Crystal  Space group  Method  Result
AgCa2Si  Fm-3m  r2SCAN meta-GGA  interband imaginary permittivity ε″ at 0.5 eV 2.7; interband imaginary permittivity ε″ at 0.75 eV 23; interband imaginary permittivity ε″ at 1 eV 21; interband imaginary permittivity ε″ at 1.25 eV 11; interband imaginary permittivity ε″ at 1.5 eV 16; interband imaginary permittivity ε″ at 2 eV 15
AgAl7La2  P4mm  r2SCAN meta-GGA  interband imaginary permittivity ε″ at 3 eV 18; interband imaginary permittivity ε″ at 5 eV 6.7
MgY5  P4/mmm  r2SCAN meta-GGA  interband imaginary permittivity ε″ at 0.5 eV 36; interband imaginary permittivity ε″ at 0.75 eV 28; interband imaginary permittivity ε″ at 1 eV 28; interband imaginary permittivity ε″ at 1.25 eV 28; interband imaginary permittivity ε″ at 1.5 eV 19; interband imaginary permittivity ε″ at 2 eV 14
Au3Pt2Sr  P6/mmm  r2SCAN meta-GGA  interband imaginary permittivity ε″ at 0.5 eV 8.8; interband imaginary permittivity ε″ at 0.75 eV 27; interband imaginary permittivity ε″ at 1 eV 39; interband imaginary permittivity ε″ at 1.25 eV 27; interband imaginary permittivity ε″ at 1.5 eV 22; interband imaginary permittivity ε″ at 2 eV 13
RhPtZn  Cm  r2SCAN meta-GGA  interband imaginary permittivity ε″ at 0.5 eV 119; interband imaginary permittivity ε″ at 0.75 eV 78; interband imaginary permittivity ε″ at 1 eV 50; interband imaginary permittivity ε″ at 1.25 eV 37; interband imaginary permittivity ε″ at 1.5 eV 28; interband imaginary permittivity ε″ at 2 eV 21
AsCa2MgN  P4/mmm  r2SCAN meta-GGA  interband imaginary permittivity ε″ at 0.5 eV 2.5; interband imaginary permittivity ε″ at 0.75 eV 2.4; interband imaginary permittivity ε″ at 1 eV 2.3; interband imaginary permittivity ε″ at 1.25 eV 2.2; interband imaginary permittivity ε″ at 1.5 eV 2.2; interband imaginary permittivity ε″ at 2 eV 2.4
AuSc2  P-62m  r2SCAN meta-GGA  interband imaginary permittivity ε″ at 0.5 eV 43; interband imaginary permittivity ε″ at 0.75 eV 34; interband imaginary permittivity ε″ at 1 eV 37; interband imaginary permittivity ε″ at 1.25 eV 31; interband imaginary permittivity ε″ at 1.5 eV 24; interband imaginary permittivity ε″ at 2 eV 11
CuLaPd2  Pnma  r2SCAN meta-GGA  interband imaginary permittivity ε″ at 3 eV 15; interband imaginary permittivity ε″ at 5 eV 8.2